At the RPBE//r2SCAN+rVV10 level, the ligand transfer F* + Hhfac → hfac* + HF, which hands hfac to a top Al atom (originally bonded to 2 O and 2 F) on fluorinated α-phase Al$_{2}$O$_{3}$(0001) with 10.2 F per square nanometre (surface area of 1.37 nm² per cell) (remark: not checked against measurements; the starting site has a lower form) shows an energy of the most strongly bound state found (relative to the separated reactants) of 0.15 eV and a reaction energy (from the most strongly bound state found to the separated products) of 0.15 eV. According to LAK on r2SCAN geometries, an O atom (bonded to 2 In and 1 Ga at 1.84 to 2.17 Å) in amorphous multicomponent oxide with In, Ga and Zn cations in a mole ratio of 2:3:1 (defect-free quenched configuration #8) (remark: such values missed their lab check; a learned potential made the glass) has a quadrupole coupling C_Q of ¹⁷O of 6.04 MHz. At the DFT (r2SCAN) level, the ($\mathrm{V_{In}}$ + $\mathrm{Sn_{In}}$) complex in CuAu-I ordered InGaAs$_{2}$ (ordered alloy, lowest-energy configuration for each charge state) (remark: one charge would lose its carrier to a band; not checked against measurements) shows a transition level above valence band (-1/-2) of 0.32 eV, a pressure coefficient of the transition level's height above the valence band (-1/-2) of 4 meV/GPa and a pressure coefficient of the transition level's depth below the conduction band (-1/-2) of 92 meV/GPa. At the one-shot HSE06 on r2SCAN+rVV10 orbitals and geometries level, a free-standing Hf$_{0.5}$Zr$_{0.5}$O$_{2}$ slab (parent phase: monoclinic P21/c, orientation: (001), cation layers: 6) (Hf and Zr in alternate planes, 2×1 cell, bare, doped with 1 Si for Hf per 53 Å² cell, dopants in the second cation layer at the face with the lower vacuum level before doping) (remark: not checked against measurements; the k-mesh can miss a band edge) shows an ionisation energy (face with the higher vacuum level before doping) of 8.54 eV, an ionisation energy (face with the lower vacuum level before doping) of 8.14 eV, an electron affinity (face with the higher vacuum level before doping) of 3.15 eV, an electron affinity (face with the lower vacuum level before doping) of 2.74 eV and a theoretical band gap (counting any surface states) of 5.39 eV. According to LAK on r2SCAN geometries, an O atom (bonded to 3 In; 1.79 Å from the defect) at interstitial H (charge -1; as a hydroxyl; nearest metals In at 2.5 Å, In at 2.6 Å, In at 2.8 Å, In at 3.0 Å and In at 3.3 Å) in amorphous InGaO_x (In/Ga = 3/1) (remark: such values missed their lab check; a learned potential made the glass; it may ionize in a larger cell; metals trap two of the electrons, and in HSE06 such forms are almost never as stable as charge +1; the sign means little, as η is near 1) has a quadrupole coupling C_Q of ¹⁷O of -3.10 MHz. At the RPBE//rev-vdW-DF2 level, AlH$_{2}$(CH$_{3}$)* dissociation into AlH$_{2}$* and CH$_{3}$* on the Al/Ru-terminated RuAl(110) surface (remark: this method puts whole depositions too far uphill; a bond is so stretched that an adsorbate may be little more than its pieces) shows a reaction energy (each species adsorbed separately) of 1.12 eV. According to harmonic transition-state theory on rev-vdW-DF2, the conversion of adsorbed HCOOH to adsorbed HCOO plus adsorbed hydrogen on Ru(10$\bar{1}$5) covered beforehand by 1.2 DMPD per nm² (1.69 nm² cell, dmpd: 2,4-dimethylpentadienyl) (remark: this method missed its lab check on clean surfaces' barriers) has a log10 of the forward rate constant in s⁻¹ (200 °C) of 11.8, a log10 of the forward rate constant in s⁻¹ (300 °C) of 12.2, a log10 of the forward rate constant in s⁻¹ (400 °C) of 12.4 and a log10 of the backward rate constant in s⁻¹ (300 °C, per site at unit coverages) of 0.0. At the DFT (PBEsol) level, the band of the O-H stretch of OH bonded to Ga (one mode per cell) at the reacting site before the step O-H* + O-ZnEt* → (O)2Zn* + C2H6 (earlier: ZnEt2 binds at O-H and loses Et as C2H6) on amorphous InGaZnO$_{4}$ with 6.9 OH/nm² (in-plane cell area of 1.2 nm²) (remark: not checked against measurements; one small patch, and a learned potential made the glass) shows an infrared intensity (per cell, field normal to the surface) of 8.6 km/mol.